Hg4Mg2Te5Se (Cm) was studied in r2SCAN meta-GGA, where its calculated band gap equals 0.53 eV.
Within PET-OMat-S (machine-learned potential), HgZn2AgMg2 (C2/m) is found to have a mean atomic volume of 18.9 Å³ per atom.
HgBeS2 (P-4m2) was studied in PET-OMAD-S (machine-learned potential), where its lattice thermal conductivity (κxx + κyy + κzz)/3 at 300 K equals 5.114 W/(m·K), its 300 K lattice thermal conductivity (LTC) transverse to the c axis equals 6.457 W/(m·K), its κL along the c axis at 300 K equals 2.429 W/(m·K) and its directionally averaged lattice thermal conductivity at 300 K without isotope scattering equals 5.154 W/(m·K).
PbZn2SiN4 (Pm) was studied in PET-OMAD-S (machine-learned potential), where its G_Hill equals 54.90 GPa, its Young's modulus E in the Hill approximation equals 144.5 GPa, its VRH Poisson's ratio equals 0.316, its polycrystalline P-wave velocity equals 5.403 km s⁻¹, its aggregate shear-wave velocity VS equals 2.801 km s⁻¹ and its θD from the mean sound velocity equals 402.0 K.